Computed values

In experiments on ZnSiO3 (phase not stated), the formation enthalpy is -2.612 eV/atom (298 K). DFT-r2SCAN gives ZnSiO<sub>3</sub> ilmenite an E<sub>form</sub> of -2.4 eV/atom.
r2SCAN+rVV10 predicts that CuBa<sub>2</sub>O<sub>2</sub>Cl [R-3m] has an E<sub>form</sub> of -2.4 eV/atom.
DFT-r2SCAN predicts that Cr<sub>2</sub>MoV<sub>8</sub> [C2/m] has an E<sub>form</sub> of 0.0 eV/atom.
DFT-r2SCAN gives ThMo2Si2C [P4/mmm] an E<sub>form</sub> of -0.5 eV/atom.